DFT results

Crystal & Space group & Functional & Result \\
\hline
rutile WO2 & P42/mnm & PET-OMAD-S (machine-learned potential) & shear modulus (Hill average) 134.5 GPa; Young's modulus (Hill average) 348.6 GPa; elastic constant C11 394.6 GPa; elastic constant C12 305.0 GPa; elastic constant C13 166.4 GPa; elastic constant C33 500.8 GPa \\
Na2 Nb1 O6 Ta1 & R3, #146 & DFT-PBE & shear modulus (Hill average) 58.20 GPa; Young's modulus (Hill average) 149.4 GPa; elastic constant C11 218.0 GPa; elastic constant C12 71.68 GPa; elastic constant C13 65.43 GPa \\